formula, space group, case, theory, remark, result
NbCo2Pt intermetallic, P4/mmm, -, r2SCAN+rVV10, -, electronic density of states near the Fermi level (within about 0.4 eV) 0.442 states/eV per atom; spin polarisation of the electronic states near the Fermi level -19.64 %; largest atomic spin magnetic moment 0.790 μB
zirconium titanium nitride (ZrTi2N3), P-3m1, "neutral vacancy on the nitrogen sublattice (site 2 of 4), supercell of 48 atoms", SOGGA11, -, electronic density of states near the Fermi level (within about 0.4 eV) 0.397 states/eV per atom
Pt2Pd3Cu intermetallic, P4/mmm, -, HSE12, -, electronic density of states near the Fermi level (within about 0.4 eV) 0.749 states/eV per atom
yttrium nickel aluminum silicide (Y2NiAl4Si2), I4/mmm, "neutral vacancy on the yttrium sublattice, supercell of 36 atoms", TM, -, electronic density of states near the Fermi level (within about 0.4 eV) 0.332 states/eV per atom
Sr2Ag2NiO2Se2, I4/mmm, -, BEEF-vdW, -, electronic density of states near the Fermi level (within about 0.4 eV) 0.560 states/eV per atom; spin polarisation of the electronic states near the Fermi level -23.87 %; largest atomic spin magnetic moment 0.334 μB
titanium molybdenum nitride (TiMo7N8), P-6m2, -, HSEsol, -, electronic density of states near the Fermi level (within about 0.4 eV) 0.319 states/eV per atom
Ru2PtNiAl4 intermetallic, P4mm, "palladium-for-ruthenium substitution (14-fold site), substituted fraction x = 1/8", HSEsol, doubtful, electronic density of states near the Fermi level (within about 0.4 eV) 0.244 states/eV per atom
tin zirconium niobium sulfide (SnZrNb2S8), P2/m, "neutral niobium interstitial, supercell of 24 atoms", rVV10, -, electronic density of states near the Fermi level (within about 0.4 eV) 0.503 states/eV per atom
RuIr5 intermetallic, Cmmm, "neutral vacancy on the iridium sublattice (site 1 of 3), supercell of 36 atoms", r2SCAN meta-GGA, -, electronic density of states near the Fermi level (within about 0.4 eV) 0.922 states/eV per atom
Nb2WMo4 intermetallic, Fmm2, "tantalum-for-niobium substitution (next to 2 Mo, 4 Nb and 2 W), 12.5% Ta doping", TM, -, electronic density of states near the Fermi level (within about 0.4 eV) 0.588 states/eV per atom
nickel bismuth selenide (NiBiSe), P2_13, -, HISS, -, electronic density of states near the Fermi level (within about 0.4 eV) 0.355 states/eV per atom
ZrNiGa intermetallic, P-62m, "yttrium-for-zirconium substitution, substituted fraction x = 1/9", HSE06 hybrid DFT, -, electronic density of states near the Fermi level (within about 0.4 eV) 0.271 states/eV per atom
Nb2FeB2, P4/mbm, "neutral B vacancy, 30-atom cell", r2SCAN meta-GGA, -, electronic density of states near the Fermi level (within about 0.4 eV) 0.423 states/eV per atom; spin polarisation of the electronic states near the Fermi level 7.69 %; net μ_spin per cell 11.41 μB; largest atomic spin magnetic moment 2.359 μB
Nb13W3 intermetallic, Amm2, -, rev-vdW-DF2, -, electronic density of states near the Fermi level (within about 0.4 eV) 1.179 states/eV per atom
hafnium zirconium nitride (Hf3Zr6N), Cmc2_1, -, DFT (PBEsol), -, electronic density of states near the Fermi level (within about 0.4 eV) 0.830 states/eV per atom
nickel indium antimonide (Ni6InSb), P4/mmm, "iron-for-nickel substitution (next to 4 In and 8 Ni), substituted fraction x = 1/24", r2SCAN meta-GGA, -, electronic density of states near the Fermi level (within about 0.4 eV) 0.640 states/eV per atom; spin polarisation of the electronic states near the Fermi level -14.91 %; net μ_spin per cell 4.028 μB; largest atomic spin magnetic moment 3.083 μB